{"formula": "Ir2ZnSn2", "sg": "P-3m1", "xc": "r²SCAN", "nearest neighbours (Ir–Zn) [Å]": 2.68, "nearest neighbours (Ir–Sn) [Å]": 2.69}